Calculated properties

CuAg9 (space group Pmmm) by r²SCAN → perceptual lightness L* 97, CIELAB a* -1, CIELAB b* 11, CIELAB chroma 11